TcAl6 [Cmcm, #63] was studied in LDA, where its calculated band gap Eg equals 0.00 eV.

CuNiS2 [R3m, #160] was studied in GGA-PBEsol, where its density equals 5.30 g/cc, its energy above the convex hull of competing phases equals 71 meV/atom and its electronic DOS g(EF) equals 0.53 per eV per atom.

Bi4As3S [Pm, #6] was studied in r²SCAN+rVV10, where its formation energy E_f of the most favorable swap defect between two different elements equals 0.68 eV.

Cu2ZnGeTe2S2 [C2, #5] was studied in the study of doping limits (r²SCAN, against HSE06's band edges), where its n-type doping limit below the CBM equals 0.63 eV, its Fermi-level limit for hole doping, measured upward from the top of the valence band equals -0.07 eV and its larger of the doping-limit offsets EC − E_lim(n) and E_lim(p) − EV equals 0.63 eV.

Within GGA-PBEsol, Ta5Ga2C3 [R-3m, #166] is found to have a V/N of 13.3 Å^3/atom.

Within r²SCAN, Ni12Pt3Al [P4/mmm, #123] is found to have a modulus of rigidity (G) of 93 GPa and a Young's modulus of elasticity of 243 GPa.

Within the study of adsorption in HSE06+D4 (starting from r²SCAN's structures), a (201)-oriented Th4C2O surface [C2/m, #12] is found to have a ΔE_ads of H (HSE06-D4) of -1.32 eV.

Within HSE06, as a correction to r²SCAN+rVV10, a (110)-oriented CuNbO3F surface [P-1, #2] (remark: about 1.1 eV less on a face of like energy) is found to have an IP (HSE06) of 9.13 eV and an E_vac − E_CBM (HSE06, most stable face) of 5.46 eV.